Calculated properties

Formula; Case; Functional; Remark; Result
Zn at the Σ7 (321)[-111] symmetric tilt grain boundary in fcc Cu; substituting for Cu 1.1 Å from the boundary plane, one solute atom per 0.96 nm²; r2SCAN; this method missed its lab check; dopant or impurity segregation energy, bulk Cu substitutional site as zero (negative if trapped) -0.08 eV
zinc at the coincidence-lattice interface of copper (111) with the nitrogen-terminated (0001) face of WC-type TaN; substituting for Cu 0.8 Å from the interface plane, one solute atom per 0.66 nm², matched at 4:3 surface cells, rotated by 30°, TaN strained by -0.6% and -0.6%; r2SCAN; "not checked against measurements; an idealized interface, with no sites tried inside the TaN"; dopant or impurity segregation energy, bulk Cu substitutional site as zero (negative if trapped) -0.05 eV
Al at the coincidence interface of Cu(111) with C-terminated 3C-SiC(-1-1-1); one solute atom per 0.72 nm², matched at 13:9 surface cells, rotated by 13.9°, SiC strained by -1.4% and -1.4%; RPBE; "not checked against measurements; an idealized interface, with no sites tried inside the SiC"; energy change on moving the solute from a substitutional site in bulk Cu to the most stable segregation site -0.22 eV
S at the Cu(111)/α-quartz SiO2(0001) coincidence interface with O-terminated SiO2; one solute atom per 0.66 nm², matched at 4:1 surface cells, rotated by 0°, SiO2 strained by 2.8% and 2.8%; PBEsol; "not checked against measurements; an idealized interface, with no sites tried inside the SiO2"; energy change on moving the solute from a substitutional site in bulk Cu to the most stable segregation site -1.09 eV
Zn at the coincidence interface of Cu(111) with N-terminated TiN(111); one solute atom per 0.66 nm², matched at 4:3 surface cells, rotated by 30°, TiN strained by -2.4% and -2.4%; r2SCAN; "not checked against measurements; an idealized interface, with no sites tried inside the TiN"; energy change on moving the solute from a substitutional site in bulk Cu to the most stable segregation site 0.00 eV
Co at the coincidence interface of Cu(111) with two sheets of graphene; substituting on the most compressed Cu site, one solute atom per 0.66 nm², matched at 12:13 surface cells, rotated by 16.1°, graphene strained by -1.5% and -1.5%; r²SCAN+rVV10; "not checked against measurements; an idealized interface, with no sites tried inside the graphene"; dopant or impurity segregation energy, bulk Cu substitutional site as zero (negative if trapped) 0.01 eV
In impurity at the coincidence interface of (111)-oriented Cu and (0001)-oriented Ru; substituting for Cu 3.2 Å from the interface plane, one solute atom per 0.72 nm², matched at 13:12 surface cells, rotated by 16.1°, Ru strained by -2.7% and -2.7%; r2SCAN; "not checked against measurements; an idealized interface, with no sites tried inside the Ru"; dopant or impurity segregation energy, bulk Cu substitutional site as zero (negative if trapped) -0.06 eV
Sn atom at the Cu/Ta2N coincidence interface with Cu(111) parallel to Ta-terminated trigonal Ta2N(0001); one solute atom per 0.72 nm², matched at 13:9 surface cells, rotated by 13.9°, Ta2N strained by -1.2% and -1.2%; r2SCAN; "not checked against measurements; an idealized interface, with no sites tried inside the Ta2N"; energy change on moving the solute from a substitutional site in bulk Cu to the most stable segregation site -0.26 eV
Pt at the coincidence interface between Cu(111) and bcc Ta(110); one solute atom per 0.78 nm², matched at 14:10 surface cells, rotated by 10.2°, Ta strained by 3.1% and -2.7%; RPBE; "not checked against measurements; an idealized interface, with no sites tried inside the Ta"; energy change on moving the solute from a substitutional site in bulk Cu to the most stable segregation site -0.70 eV